monoclinic Ir-Bi compound IrBi₂ (010) (P2₁/c, monoclinic), 10.2 Å film | PBEsol | work function 4.34 eV
VCoB2 (I-4m2), (100) surface, 5.9 Å film | r²SCAN | work function 4.56 eV
monoclinic Li₂VMoO₄ (lithium vanadium molybdenum oxide) (C2/m, monoclinic), (010) face, 5.5 Å film | LDA | work function 3.51 eV
CsCl-type BeNi (110), 9.1 Å film | vdW-DF-cx | work function 5.23 eV
tetragonal CaFe₂P₂ (calcium iron phosphide) (I4/mmm, tetragonal), (101) face, 10.7 Å film | PBE (remark: doubtful) | work function 4.65 eV
monoclinic AsGaSe₂Te (Cm, monoclinic), 2D sheet, 1 layer | PBEsol+D3(BJ) (remark: doubtful) | work function 5.14 eV
tetragonal GaSb (gallium antimonide) (I4̄m2, tetragonal), (100) face, 13.9 Å film | PBE | work function 4.20 eV; vs expt.: GaSb (F-43m): work function 4 eV (single crystal, (100) face, p-type)
Ta2NbAl9 (C2/m), (100) surface, 13.6 Å film | LDA | work function 4.52 eV
SnP (tin phosphide), (100)-cut slab, about 12 Å thick, with In for the outermost Sn | WC | work function 4.53 eV
tetragonal RuNiSi₄ (ruthenium nickel silicide) (P4/mmm, tetragonal), (101) face, 6.4 Å film | PBEsol | work function 5.07 eV
trigonal Mn-Co compound MnCo₂ (0001) (P3̄m1, trigonal), 11.9 Å film | LDA (remark: doubtful) | work function 5.25 eV
gamma AlTi (101), 11.5 Å film | PBEsol | work function 4.37 eV
orthorhombic PdNiSi₂ (palladium nickel silicide) (Pmn2₁, orthorhombic), (010) face, 10.7 Å film | vdW-DF | work function 4.68 eV
Cu, (0001)-cut slab, about 15 Å thick, with Pd for the outermost Cu | PBE | work function 5.22 eV
hexagonal HfWN₂ (hafnium tungsten nitride) (P6̄m2, hexagonal), (112̄0) face, 7.3 Å film | r²SCAN | work function 4.34 eV
NiAs-type NiS (101̄0), 8.8 Å film | PBEsol | work function 5.39 eV
S₄Se₃Sn₂TeZr₂, 2D sheet | WC (remark: doubtful) | work function 5.76 eV
Ca3Cu2O4Cl2 (I4/mmm), (101) surface, 11.4 Å film | r²SCAN | work function 5.15 eV
PtNiGeSi (P21/m), (010) surface, 7.1 Å film | r²SCAN | work function 4.81 eV
orthorhombic PtPd₃Ni₂Si₃ (platinum palladium nickel silicide) (Amm2, orthorhombic), (010) face, 21.1 Å film | r²SCAN | work function 4.69 eV
tetragonal Mn-Ni-Al compound MnNiAl₂ (110) (P4/mmm, tetragonal), 7.8 Å film | PBE | work function 4.78 eV
orthorhombic HfTaSi₄ (hafnium tantalum silicide) (Pmma, orthorhombic), (100) face, 7.2 Å film | LDA | work function 4.60 eV
orthorhombic NiSi (nickel silicide) (Pmmn, orthorhombic), (010) face, 6.5 Å film | PBEsol | work function 4.90 eV; vs expt.: NiSi (Pnma): work function 4.82 eV
cubic Sc-Ta-Ru compound ScTaRu₂ (110) (Fm3̄m, cubic), 6.7 Å film | LDA | work function 4.17 eV